First-principles data

According to hybrid DFT (HSE06), tetragonal Tl2ZnSnTe4 (I-42m, tetragonal) has an E_form of -0.4 eV atom⁻¹.

At the DFT (r2SCAN) level, orthorhombic K2Ag2GeS4 (Fddd, orthorhombic) shows a r2SCAN electronic dielectric constant of 4.78.

At the HSE06 with spin-orbit coupling where it matters, at 300 K level, monoclinic Be15SnTe8S8 (C2, monoclinic) (carriers: holes) shows a m*_DOS,h (HSE06) of 2.13 m_e.

At the DFT (r2SCAN) level, D019 Fe3Ga (21-30) shows a surface energy σ of 2.0 J/m2.

According to rev-vdW-DF2, rhombohedral Pt11SeS24 (R-3, rhombohedral) (without spin polarization) has a ρ of 7.47 g cm⁻³.

According to DFT (r2SCAN), cubic Sc2OsSn (110) (Fm-3m, cubic) (slab: large) has a ΔE_H* (r2SCAN) of -1.283 eV, a DFT-r2SCAN CO adsorption energy of -2.87 eV and a r²SCAN adsorption energy difference ΔE_H − ΔE_CO of 1.59 eV.

According to DFT (r2SCAN), monoclinic U2Ir (C2/m, monoclinic) has a highest magnetic moment on any atom of 0.19 μB, a saturation magnetisation μ_0M_s of 0.00 T, a magnitude of the spin polarization at the Fermi level of 0.00 % and a magnetic energy difference ΔE = E_other − E_FM (lowest-energy other order) of -26 meV per magnetic atom.

According to DFT (r2SCAN), cubic MnIr2Zn (Fm-3m, cubic) has a bulk modulus of 232 GPa.

At the HSE06 with spin-orbit coupling level, Hg3ZnS4 (P-43m) shows a HSE06 direct–fundamental gap difference including SOC of 0.00 eV and a SOC-induced band gap narrowing (HSE06) of 0.01 eV.

According to DFT (r2SCAN), hexagonal Mn3Fe2Si3 (P6_3/mcm, hexagonal) has a net magnetic moment μ of 1.6 μ_B/atom.

According to DFT (r2SCAN), the (310) surface of Mn2Ga2Ge (C2/m) has an E_vac − E_F of 4.5 eV.

At the DFT (r2SCAN) level, the (10-11) surface of Sr2Rh3Cu (R-3m) shows a surface energy σ of 1.1 J/m2.